Computed values

* adsorbate-free Cu (111) facet, surface Cu atom (bonded to 9 Cu, and to Cl and Mo of the adsorbate; level with the adsorbate-free surface's top heavy atom; one of 2 alike) beside reacted MoOCl4 (split into Cl3MoO (on Cu) and Cl (on Cu)), adsorbed at a surface density of 1.14 × 10¹⁴ per cm²: r2SCAN+rVV10 (remark: other products may be lower) min. Cu-Cu bond distance 2.49 angstrom, largest bond length d(Cu–Cu) 2.55 angstrom, bond length between surface Cu and adsorbate Cl 2.38 angstrom, bond length between surface Cu and adsorbate Mo 3.23 angstrom